{"compound": "HfZr₂Cr₂N₅ (hafnium zirconium chromium nitride)", "space_group": "C2/m", "method": "hybrid DFT (HSE06)", "density of states within about 0.2 eV of the Fermi level [states/eV per atom]": 0.208, "spin polarisation near the Fermi level [%]": -0.14, "largest spin moment on one atom [μB]": 2.779}